## CoB (cobalt monoboride) (space group #62)
LDA (VWN) results
DOS near EF (about ±0.2 eV): 0.207 states/eV per atom

## SrAg2Y (space group #225)
rMS-RPBEl results
DOS near EF (about ±0.2 eV): 0.757 states/eV per atom
avg. Fermi velocity vF: 5.521 10⁵ m/s

## BaScPdCd (space group #160)
PBEsol results
DOS near EF (about ±0.2 eV): 0.971 states/eV per atom
avg. Fermi velocity vF: 2.713 10⁵ m/s
modulus of rigidity (Hill average): 16.88 GPa
Hill-averaged Young's modulus: 44.14 GPa
elastic stiffness constant C11: 82.23 GPa
elastic stiffness constant C12: 38.44 GPa

## LiCaZnF6 (space group #149)
mBEEF results
remark: doubtful: a missing or small moment may come from starting with too little spin, or none
DOS near EF (about ±0.2 eV): 1.065 states/eV per atom